[r2SCAN+rVV10] ZrS₂Br₁₂ (R-3m, no. 166): minimum sulfur–bromine bond distance d_min = 2.23 Å, minimum zirconium–bromine bond distance d_min = 2.64 Å
[r2SCAN] La₂NiHfS₅ (Cmc2₁, no. 36): minimum nickel–sulfur bond distance d_min = 2.21 Å, minimum hafnium–sulfur bond distance d_min = 2.43 Å, minimum lanthanum–sulfur bond distance d_min = 2.84 Å
[r2SCAN] AuInAs₂ (P2/m, no. 10): first-neighbor distance r(As–As) = 2.43 Å, minimum gold–arsenic bond distance d_min = 2.61 Å, minimum gold–indium bond distance d_min = 2.94 Å
[r2SCAN+U] CrPaSiO₆ (P-31c, no. 163): minimum silicon–oxygen bond distance d_min = 1.81 Å, minimum chromium–oxygen bond distance d_min = 2.05 Å, minimum protactinium–oxygen bond distance d_min = 2.17 Å
[r2SCAN] tau-boride Co₂₁Al₂B₆: minimum cobalt–boron bond distance d_min = 2.05 Å, first-neighbor distance r(Co–Co) = 2.32 Å, minimum cobalt–aluminum bond distance d_min = 2.38 Å
[r2SCAN] Sr₂Ca₃Si₇ (P-62m, no. 189): first-neighbor distance r(Si–Si) = 2.38 Å, minimum calcium–silicon bond distance d_min = 3.01 Å, minimum strontium–silicon bond distance d_min = 3.35 Å
[r2SCAN] Ta₂Ni₃ (P4/nmm, no. 129): minimum tantalum–nickel bond distance d_min = 2.57 Å
[r2SCAN+rVV10] SrLaAgS₃ (Pnma, no. 62): minimum silver–sulfur bond distance d_min = 2.51 Å, minimum lanthanum–sulfur bond distance d_min = 2.86 Å, minimum strontium–sulfur bond distance d_min = 3.01 Å
[r2SCAN] V₅Mo₃ (P4/mmm, no. 123): minimum vanadium–molybdenum bond distance d_min = 2.62 Å
[r2SCAN] BaPd₄B (Pnma, no. 62): minimum palladium–boron bond distance d_min = 2.09 Å, minimum barium–palladium bond distance d_min = 3.11 Å
[r2SCAN+rVV10] C₃₂H₂₂As₂N₄O₂ (P-1, no. 2): minimum carbon–hydrogen bond distance d_min = 1.08 Å, minimum carbon–nitrogen bond distance d_min = 1.34 Å, first-neighbor distance r(C–C) = 1.38 Å, minimum arsenic–oxygen bond distance d_min = 1.72 Å
[r2SCAN] Y₂ZrGa₂ (P4/mbm, no. 127): first-neighbor distance r(Ga–Ga) = 2.61 Å, minimum zirconium–gallium bond distance d_min = 2.93 Å, minimum yttrium–gallium bond distance d_min = 3.00 Å
[r2SCAN+rVV10] PbCl3 (Pmmn): first-neighbor distance r(Cl–Cl) = 2.61 Å, minimum lead–chlorine bond distance d_min = 2.95 Å
[r2SCAN] Tm6WO12 (R-3): minimum tungsten–oxygen bond distance d_min = 1.93 Å, minimum thulium–oxygen bond distance d_min = 2.15 Å
[r2SCAN+rVV10] Zr(H2PO4)(PO4)·2H2O (P21): minimum hydrogen–oxygen bond distance d_min = 0.97 Å, minimum phosphorus–oxygen bond distance d_min = 1.52 Å, minimum zirconium–oxygen bond distance d_min = 2.03 Å
[r2SCAN] Ni₁₂Ga₃As (P4/mmm, no. 123): minimum nickel–gallium bond distance d_min = 2.49 Å, minimum nickel–arsenic bond distance d_min = 2.50 Å, first-neighbor distance r(Ni–Ni) = 2.50 Å